First-principles data

crystal & space group & theory & result \\
\hline
Mg$_2$Ag$_5$Sn$_2$ intermetallic & Amm2, #38 & DFT (r2SCAN) & intraband plasma frequency 5.55 eV; v$_F$,rms 8.59 ×10⁵ m/s; resistivity–mean free path product (ρλ) 14.6 ×10⁻¹⁶ Ω m²; minimum plasma energy ħω_p 5.38 eV; ħω_p (max) 5.68 eV; ρ × λ (best axis) 13.8 ×10⁻¹⁶ Ω m² \\
HfCu4Be & R3m & DFT (r2SCAN) & intraband plasma frequency 1.86 eV; v$_F$,rms 5.11 ×10⁵ m/s; resistivity–mean free path product (ρλ) 77.0 ×10⁻¹⁶ Ω m²; minimum plasma energy ħω_p 1.81 eV; ħω_p (max) 1.89 eV; ρ × λ (best axis) 74.6 ×10⁻¹⁶ Ω m² \\
Y3Au5Al6 & Pmmn & DFT (r2SCAN) & intraband plasma frequency 3.02 eV; v$_F$,rms 4.10 ×10⁵ m/s; resistivity–mean free path product (ρλ) 25.7 ×10⁻¹⁶ Ω m²; minimum plasma energy ħω_p 1.53 eV; ħω_p (max) 4.34 eV; ρ × λ (best axis) 13.6 ×10⁻¹⁶ Ω m² \\
Pd$_8$Al intermetallic & I4/mmm, #139 & DFT (r2SCAN) & intraband plasma frequency 5.67 eV; v$_F$,rms 3.85 ×10⁵ m/s; resistivity–mean free path product (ρλ) 7.52 ×10⁻¹⁶ Ω m²; minimum plasma energy ħω_p 5.45 eV; ħω_p (max) 6.09 eV; ρ × λ (best axis) 6.79 ×10⁻¹⁶ Ω m² \\
BiInS2 & P2 & r²SCAN+rVV10 & intraband plasma frequency 3.36 eV; v$_F$,rms 9.16 ×10⁵ m/s; resistivity–mean free path product (ρλ) 41.3 ×10⁻¹⁶ Ω m²; minimum plasma energy ħω_p 0.67 eV; ħω_p (max) 5.28 eV; ρ × λ (best axis) 17.8 ×10⁻¹⁶ Ω m² \\
BaZn$_5$ intermetallic & Pnma, #62 & DFT (r2SCAN) & intraband plasma frequency 3.34 eV; v$_F$,rms 4.52 ×10⁵ m/s; resistivity–mean free path product (ρλ) 21.6 ×10⁻¹⁶ Ω m²; minimum plasma energy ħω_p 3.08 eV; ħω_p (max) 3.79 eV; ρ × λ (best axis) 16.8 ×10⁻¹⁶ Ω m² \\
ScMgZrRu intermetallic & P4mm, #99 & DFT (r2SCAN) & intraband plasma frequency 2.11 eV; v$_F$,rms 2.86 ×10⁵ m/s; resistivity–mean free path product (ρλ) 35.7 ×10⁻¹⁶ Ω m²; minimum plasma energy ħω_p 1.81 eV; ħω_p (max) 2.24 eV; ρ × λ (best axis) 33.6 ×10⁻¹⁶ Ω m² \\
CaNi$_3$ZnAl intermetallic & P2/m, #10 & DFT (r2SCAN) & intraband plasma frequency 4.46 eV; v$_F$,rms 4.61 ×10⁵ m/s; resistivity–mean free path product (ρλ) 12.3 ×10⁻¹⁶ Ω m²; minimum plasma energy ħω_p 3.52 eV; ħω_p (max) 5.47 eV; ρ × λ (best axis) 8.80 ×10⁻¹⁶ Ω m² \\
Ba$_2$Pt$_4$Ge$_3$Bi & P$\bar{4}$m2, #115 & DFT (r2SCAN) & intraband plasma frequency 3.90 eV; v$_F$,rms 5.07 ×10⁵ m/s; resistivity–mean free path product (ρλ) 19.1 ×10⁻¹⁶ Ω m²; minimum plasma energy ħω_p 2.63 eV; ħω_p (max) 4.40 eV; ρ × λ (best axis) 14.6 ×10⁻¹⁶ Ω m² \\
PdPtAl intermetallic & P6$_3$/mmc, #194 & DFT (r2SCAN) & intraband plasma frequency 5.52 eV; v$_F$,rms 8.85 ×10⁵ m/s; resistivity–mean free path product (ρλ) 14.4 ×10⁻¹⁶ Ω m²; minimum plasma energy ħω_p 3.90 eV; ħω_p (max) 6.17 eV; ρ × λ (best axis) 11.6 ×10⁻¹⁶ Ω m² \\
Eu2Si & Pnma & DFT (r2SCAN) & intraband plasma frequency 0.71 eV; v$_F$,rms 1.60 ×10⁵ m/s; resistivity–mean free path product (ρλ) 175 ×10⁻¹⁶ Ω m²; minimum plasma energy ħω_p 0.66 eV; ħω_p (max) 0.80 eV; ρ × λ (best axis) 160 ×10⁻¹⁶ Ω m² \\
LaMo$_2$B$_6$ (lanthanum molybdenum boride) & Immm, #71 & DFT (r2SCAN) & intraband plasma frequency 4.52 eV; v$_F$,rms 5.13 ×10⁵ m/s; resistivity–mean free path product (ρλ) 13.1 ×10⁻¹⁶ Ω m²; minimum plasma energy ħω_p 4.09 eV; ħω_p (max) 4.78 eV; ρ × λ (best axis) 11.0 ×10⁻¹⁶ Ω m² \\
Y7Al & Fm-3m & DFT (r2SCAN) & intraband plasma frequency 2.23 eV; v$_F$,rms 3.12 ×10⁵ m/s; resistivity–mean free path product (ρλ) 32.1 ×10⁻¹⁶ Ω m² \\
Ni$_3$AlB (nickel aluminum boride) & P6$_3$/mmc, #194 & DFT (r2SCAN) & intraband plasma frequency 4.25 eV; v$_F$,rms 3.66 ×10⁵ m/s; resistivity–mean free path product (ρλ) 10.5 ×10⁻¹⁶ Ω m²; minimum plasma energy ħω_p 4.17 eV; ħω_p (max) 4.29 eV; ρ × λ (best axis) 10.3 ×10⁻¹⁶ Ω m² \\
Y$_4$GaSe$_3$ (yttrium gallium selenide) & Cmmm, #65 & DFT (r2SCAN) & intraband plasma frequency 3.66 eV; v$_F$,rms 5.98 ×10⁵ m/s; resistivity–mean free path product (ρλ) 23.2 ×10⁻¹⁶ Ω m²; minimum plasma energy ħω_p 3.47 eV; ħω_p (max) 3.84 eV; ρ × λ (best axis) 21.3 ×10⁻¹⁶ Ω m² \\
Mn$_2$Pd$_3$Pt$_3$ intermetallic & Pmmm, #47 & DFT (r2SCAN) & intraband plasma frequency 3.75 eV; v$_F$,rms 3.03 ×10⁵ m/s; resistivity–mean free path product (ρλ) 12.7 ×10⁻¹⁶ Ω m²; minimum plasma energy ħω_p 3.39 eV; ħω_p (max) 3.93 eV; ρ × λ (best axis) 11.4 ×10⁻¹⁶ Ω m² \\